Simulation summary

We ran HSE on Sn7Si2C3 in P3m1 and found that its electronic density of states near the Fermi level (within about 0.4 eV) is 0.302 states/eV per atom.
When SiSb2Te4 in R-3m (R-3m order with 20% unlike pairs) is calculated with r2SCAN+rVV10, the electronic density of states near the Fermi level (within about 0.4 eV) is 0.363 states/eV per atom and the total energy minus that of the R-3m configuration in which 40% of pairs are unlike is 26.86 meV/atom.
When Nb2AlW12 in I4/m (+4.5% shear strain between [110] and [001]) is calculated with HSE, the electronic density of states near the Fermi level (within about 0.4 eV) is 0.463 states/eV per atom, the energy relative to the unstrained structure is 11.25 meV/atom and the shear stress τ is 5.219 GPa.
When As3 Nb12 P1 in #202 (on the lattice of V12As3P) is calculated with r²SCAN (remark: doubtful: the average over energy may be far from the value at the Fermi level itself, and can even change the other way), the electronic density of states near the Fermi level (within about 0.4 eV) is 0.494 states/eV per atom.
We ran GGA-PBEsol on Ba3 Ni2 O6 in #139 (-2.4% biaxial strain in the (100) plane, other dimensions held) and found that its electronic density of states near the Fermi level (within about 0.4 eV) is 0.588 states/eV per atom, its spin polarization P close to the Fermi level is 1.54 %, its maximum atom-resolved spin moment is 0.484 μ_B and its mean biaxial stress (tension positive) is -6.588 GPa.
We ran GGA-PBEsol on Cu2SnSb in Pmc21 (on the lattice of Au2SnSb) (remark: doubtful) and found that its electronic density of states near the Fermi level (within about 0.4 eV) is 0.469 states/eV per atom.
When Ge2 Pb7 Sn3 in #156 is calculated with HSE, the electronic density of states near the Fermi level (within about 0.4 eV) is 0.173 states/eV per atom.
When Cu1 Fe2 Sc1 Zr2 in #107 (+3.6% biaxial strain in the (110) plane, other dimensions held) is calculated with GAM, the electronic density of states near the Fermi level (within about 0.4 eV) is 0.875 states/eV per atom.